According to hybrid DFT (HSE06), Si in place of C close to the boundary between the SiO₂ film and the 4H-SiC(112̄0) substrate (2.0 Å past interface 1 into 4H-SiC, position bonded to 4 silicon atoms) (remark: one site in one model; includes a wider rearrangement of the stack; this method missed its lab check) has a transition level above valence band of amorphous SiO2 (+1/0) of 3.13 eV and a transition level below conduction band of amorphous SiO2 (+1/0) of 4.34 eV. At the hybrid DFT (HSE06) level, interstitial O near the interface of amorphous Hf0.5Zr0.5O2 on amorphous SiO2 (5.8 Å into the amorphous Hf0.5Zr0.5O2 from interface 2, bonded to 2 O at charge +2, bonded to 1 Hf + 2 Zr at charge -2) (remark: one site in one model; a metastable level; its depth differs with its charge; this method missed its lab check) shows a transition level above valence band of amorphous SiO2 (0/-1) of 3.07 eV and a transition level below conduction band of amorphous SiO2 (0/-1) of 4.40 eV. According to hybrid DFT (HSE06), H interstitial near the SiO₂–Si(111) interface (bonded to 2 Si (charge +1) or 1 Si (charge -1), 9.0 Å into Si from interface 2) (remark: one site in one model; a metastable level; this method missed its lab check) has a transition level above valence band of amorphous SiO2 (0/-1) of 4.34 eV and a transition level below conduction band of amorphous SiO2 (0/-1) of 3.13 eV.